When As_Al at the As core of the 30° Shockley partial dislocation in AlAs in F4̄3m (Burgers vector 1/6⟨112⟩, line along ⟨110⟩, glide plane (111), core structure: glide set, with its core atoms paired along the line, one defect per 16.1 Å of line) is calculated with dielectric-dependent r2SCAN hybrid on r2SCAN geometries (remark: the same calculation in r2SCAN missed its lab check in Si), the binding energy to the dislocation (positive = attractive) for a mid-gap Fermi level, charge state 0 at the core and +1 in the bulk is 0.79 eV.
We ran optB86b-vdW on r2SCAN geometries on interstitial palladium (Pdᵢ) diffusion in Ni₂Si in Pnma (lattice constants ordered as b < a < c) (remark: not checked against measurements; the whole cell distorts, so it may depend on the cell's size) and found that its E_m along [010] is 1.32 eV, its migration energy for three-dimensional diffusion is 1.38 eV and its solution energy at the highest saddle point, relative to bulk Pd is 4.20 eV.
When a germanium atom occupying a silicon lattice site adjacent to a lithium interstitial in alpha-quartz SiO₂ (charge +1, atom: Li with 4 O at 1.93 to 1.98 Å and 2 Si at 2.56 to 2.59 Å, part of the defect) is calculated with HSE06 ΔSCF on r2SCAN geometries (remark: such values missed their lab check, which had only other elements), the ΔE_B(Li 1s) relative to Li_i (q = +1) is -0.13 eV.
When the reaction Ru(Me-amd)2(CO)2* → Ru(CH3NC(CH3)NCH2)(Me-amd)(CO)2* + H* on Ru(0001) precovered with 5.0 H per nm² (1.59 nm² cell, Me-amd: N,N'-dimethylacetamidinate) is calculated with r2SCAN+rVV10//rev-vdW-DF2 (remark: the same calculation in rev-vdW-DF2 missed its lab check on clean surfaces' barriers; the search may have missed a lower arrangement of the layer; the clean surface was searched harder than the layer), the transition-state destabilization relative to the clean surface, both energies referenced to the gas (positive = less stable) is 0.23 eV.
We ran HSE06-D3(BJ)//r2SCAN+rVV10 on the reaction Ca* + 2 F* + 2 H(Me2amd)(g) → Ca vacancy + Ca(Me2amd)2(g) + 2 HF(g) (Me2amd = N,N'-dimethylacetamidinate) at a top Ca atom (originally bonded to 7 F) on CaF2(111) (1.52 nm² cell) (remark: r2SCAN+rVV10 missed its lab check on which materials etch) and found that its net reaction energy per atom removed is 6.97 eV.
We ran r2SCAN on HSE06 geometries on a lithium atom occupying a gallium lattice site adjacent to a sulfur atom occupying an oxygen lattice site in β-Ga₂O₃ (charge -1, spin 1/2, on the Ga site with 4 O at a mean 1.84 Å and the O site with 3 Ga at a mean 1.91 Å, about Cs symmetry, nucleus: S with 2 Ga at 2.30 Å and 1 Li at 2.37 Å, part of the defect and with the most spin) (remark: this charge is never the stable one; the isotropic part lacks core polarization) and found that its ³³S Fermi contact hyperfine coupling is 45.2 MHz and its anisotropic ³³S hyperfine parameter b (A∥ = a + 2b) is 69.7 MHz.
We ran harmonic transition-state theory on r2SCAN+rVV10//rev-vdW-DF2 on the reaction MoO2Cl2* → MoO2Cl* + Cl* on Si-terminated Mo3Si(110) precovered with 7.4 CH3 per nm² (1.35 nm² cell) (remark: the same calculation in rev-vdW-DF2 missed its lab check on clean surfaces' barriers; the surface itself rearranges; the layer rearranges into a higher form than its reference, and a lower one may exist; the layer has a lower arrangement that the search missed; the saddle has no imaginary mode on a rigid slab; may be too fast, as any rise to the separated fragments isn't counted) and found that its log₁₀ of the forward rate constant k_f (s⁻¹) at 200 °C is 3.8, its log₁₀ of the forward rate constant k_f (s⁻¹) at 300 °C is 5.4 and its log₁₀ of the forward rate constant k_f (s⁻¹) at 400 °C is 6.5.
We ran PBEsol ΔSCF on HSE06 geometries on an N atom (bonded to 3 Si at 1.75 to 1.77 Å; 2.2 Å from the defect's centre; 4.4 Å into the amorphous Si3N4 from the interface) at interstitial H (charge -1; 4.6 Å into the amorphous Si3N4 from the interface) in a stack of Si₃N₄-on-silicon system with (001) substrate orientation (remark: atoms' shifts narrowly missed their lab check; one small model of the interface) and found that its N 1s core-level shift with respect to the mean binding energy in the interior of a-Si₃N₄ without the defect is -0.23 eV, its initial-state N 1s CLS vs. the mean line of the defect-free a-Si₃N₄ interior is -0.13 eV and its N 1s binding energy shift arising from final-state effects, relative to the average line inside the amorphous Si₃N₄ in the absence of the defect is -0.10 eV.
When a random distribution of Ru on the W sublattice of WC in P6̄m2 (6% of W sites, equivalent to 2.9 per 100 total lattice sites, no thermal vibrations, isotropic average) is calculated with PBEsol + Kubo-Greenwood (remark: over 15% unsure, as the sampled cells differ; the extrapolation to zero broadening is over 20% unsure; the cells have too few levels near the Fermi level for a sure extrapolation), the residual resistivity ρ_0 is 109 μΩ·cm and the ρ_res/c (c = defect concentration) is 37 μΩ cm per % of sites.
We ran r2SCAN+rVV10//rev-vdW-DF2 on the formation of Ru(CO)₃* and CH₂C(CH)CH₂* from Ru(CH₂C(CH)CH₂)(CO)₃* on RuAl(110) terminated by both Al and Ru atoms (remark: the same calculation in rev-vdW-DF2 missed its lab check; a ligand is bound by another atom than usual; the barrier may be far too high, as the path may not begin at the reactant's lowest pose; the slab's lower magnetic state isn't used) and found that its activation energy from the adsorbed reactant is 0.75 eV.
We ran HSE on a platinum atom occupying a gallium lattice site in GaAs (charge -2, spin 1/2, about Cs symmetry, nucleus: As with 3 Ga at 2.40 to 2.43 Å and 1 Pt at 2.41 Å, 2.41 Å from the atom with the most spin, mean of 2 alike) (remark: the isotropic part lacks core polarization; in a test radical the isotropic part was over 25% off the all-electron value) and found that its ⁷⁵As isotropic hyperfine coupling constant a_iso is 43.3 MHz and its axial component T of the As-75 hyperfine tensor (A∥ = a_iso + 2T) is 10.7 MHz.
We ran PBEsol ΔSCF on r2SCAN+rVV10 geometries on a Cl atom (bonded to Hf; accepting an H bond from O; one of 2 alike) of intact adsorbed HfCl4 on OH-terminated α-Al₂O₃(11̄02) with terminal and bridging OH densities of 4.1 and 4.1 nm⁻², respectively (adsorbate coverage of 0.82 per nm²) (remark: not checked against measurements; a bond of the surface opens) and found that its E_B(Cl 2p3/2) − E_B(Cl 2p3/2, Cl bonded to Hf in HfCl₄ gas) is -3.25 eV.
When an O atom (bonded to 4 Zn at 1.90 to 2.03 Å) in gallium zinc oxide (amorphous, 1 Ga per 2 Zn) (sample 4, generated by quenching, no defect introduced) is calculated with LAK on r2SCAN geometries (remark: such values missed their lab check; a learned potential made the glass; the sign means little, as η is near 1), the NQCC C_Q for ¹⁷O is -2.05 MHz.
We ran HSE06 on r2SCAN geometries on S replacing N at an edge-type threading dislocation with an a-type Burgers vector in AlN in P6₃mc (Burgers vector 1/3⟨11-20⟩, line along [0001], glide plane (1-100), core structure: 4 ring, one defect per 10.0 Å of line) (remark: the same calculation in r2SCAN missed its lab check in Si; the clean core has a lower form, which was corrected for; the core shifts or is rebuilt, so it depends on the defects' spacing) and found that its E_b to the dislocation (q = +1, E_b > 0 attractive) is 2.46 eV.
When the removal of one surface atom as NH3(g) on rearranged form of amorphous Si3N4 with NH2 and NH, after adsorbing 3.4 HCl per nm² (1.16 nm² cell) is calculated with HSE06//r2SCAN+rVV10 (remark: not checked against measurements; a rebuilt layer, which a real surface needn't reach; an upper bound; one patch of a glass that a learned potential made; the starting surface has a lower form), the energy cost of removal at the easiest site found, with any ligands abstracted from the surface is 0.97 eV.
We ran HSE on a nickel atom occupying a tin lattice site in rutile SnO₂ in P4₂/mnm (net spin moment: 1 μB for charge +1, 0 μB for charge 0) (remark: such barriers missed their lab check, and real ones can be far lower) and found that its classical electron capture barrier at charge +1 from the configuration coordinate diagram is 0.47 eV and its E_b,p (classical, CC diagram, q = 0 before capture) is 0.10 eV.